r2SCAN meta-GGA run on VPt2Al3 [R-3m, no. 166] finished: computed E_g = 0.00 eV
r2SCAN+U run on KFe2Ge4O11(OH) [C2/m, no. 12] finished: atomic volume = 10.9 Å³/atom
r2SCAN meta-GGA run on FeRe2N3 [P4/mmm, no. 123], non-spin-polarized finished: elastic shear modulus = 188 GPa, E-modulus = 481 GPa
r2SCAN meta-GGA run on Y2ZnRuO6 [P21/c, no. 14] finished: atomic volume = 13.0 Å³/atom